Compound, Space group, Functional, Average volume per atom [Å³ per atom]
VNbO5, C2/m, DFT (PBEsol), 12.8